{"formula": "Ba2TiMnSe6", "sg": "P-3m1", "case": "(10-10) surface, 6.0 Å film", "xc": "GGA-PBEsol", "remark": "not the ground state", "density of states within about 0.2 eV of the Fermi level [states/eV per atom]": 0.295, "spin polarisation near the Fermi level [%]": 1.92, "largest spin moment on one atom [μB]": 2.672}
{"formula": "NiCoFe3Mn(110) surface", "sg": "P4mm", "case": "6.9 Å film", "xc": "HSEsol", "density of states within about 0.2 eV of the Fermi level [states/eV per atom]": 0.258, "spin polarisation near the Fermi level [%]": -25.66, "largest spin moment on one atom [μB]": 3.996}
{"formula": "RhWV2(110) surface", "sg": "P4/mmm", "case": "6.4 Å film", "xc": "r2SCAN meta-GGA", "density of states within about 0.2 eV of the Fermi level [states/eV per atom]": 1.209}
{"formula": "InPdTiZr(110) surface", "sg": "P4mm", "case": "8.5 Å film", "xc": "HSEsol", "density of states within about 0.2 eV of the Fermi level [states/eV per atom]": 0.686}